cyclo[CH2CHCHCHCHCH]* → C6H6* + H* on Pt(111) | rev-vdW-DF2 | C-H distance in the transition state (breaking bond) 1.56 Å | magnitude of the transition state's imaginary frequency (rigid slab) 836 cm-1 | net Bader charge on the adsorbate in the transition state 0.26 e | zero-point correction to the forward barrier -0.14 eV
the reaction Co(iPr-amd)2* → Co(CH3CH(CH2)NC(CH3)NCH(CH3)CH3)(iPr-amd)* + H* on Co/Si-terminated CoSi(100) precovered with 0.6 iPr-amd per nm², 1.56 nm² cell, iPr-amd: N,N'-diisopropylacetamidinate | rev-vdW-DF2 (remark: the barrier may be far too high, as the path may not begin at the reactant's lowest pose) | C-H distance in the transition state (breaking bond) 1.57 Å | magnitude of the transition state's imaginary frequency (rigid slab) 725 cm-1 | net Bader charge on the adsorbate in the transition state -0.45 e | zero-point correction to the forward barrier -0.12 eV
reaction of adsorbed cyclo[CCHCHCHCH] with adsorbed O to adsorbed cyclo[CCCHCHCH] and OH on Rh(100) | rev-vdW-DF2 | C-H distance in the transition state (breaking bond) 1.37 Å | H-O distance in the transition state (forming bond) 1.37 Å | magnitude of the transition state's imaginary frequency (rigid slab) 1575 cm-1 | net Bader charge on the adsorbate in the transition state -0.98 e | zero-point correction to the forward barrier -0.11 eV
the reaction Ru(cymene)(chd)* + O* → Ru(cyclo[CH2CHCHCHCHCH])(cymene)* + OH* on Ru(10-15) precovered with 5.9 O per nm², 1.69 nm² cell, chd: 1,3-cyclohexadiene, cymene: p-cymene | rev-vdW-DF2 (remark: the barrier may be far too high, as the path may not begin at the reactant's lowest pose; the layer rearranges into a higher form than its reference, and a lower one may exist; the search may have missed a lower arrangement of the layer) | C-H distance in the transition state (breaking bond) 1.36 Å | H-O distance in the transition state (forming bond) 1.37 Å | magnitude of the transition state's imaginary frequency (rigid slab) 1358 cm-1 | net Bader charge on the adsorbate in the transition state -0.95 e | zero-point correction to the forward barrier -0.14 eV